Simulation summary

When the first intermediate in the aqueous cleavage of the Si-Si bond of SiH2(OH)-SiH3 (a cluster model of silicon) by NH2O⁻ (3 further explicit waters, etchant at 1 mol/L, associative path; at this point: adduct) is calculated with ωB97M-V/SMD//B3LYP-D4, the Wiberg index of the scissile Si–Si bond to the leaving group is 0.93, the intrinsic atomic orbital (IAO) charge on the Si center is 0.89 e and the leaving-silicon IAO charge is 0.27 e.

When the first transition state in the aqueous cleavage of the Si-Si bond of SiH2F-SiH3 (a cluster model of silicon) by water (helped by NH3) (3 further explicit waters, etchant at 1 mol/L, associative path; at this point: Si-O forms and 2 H transfers) is calculated with ωB97M-V/SMD//B3LYP-D4, the Wiberg index of the scissile Si–Si bond to the leaving group is 0.95, the intrinsic atomic orbital (IAO) charge on the Si center is 0.91 e, the leaving-silicon IAO charge is 0.31 e and the WBI of the forming Si–O bond is 0.39.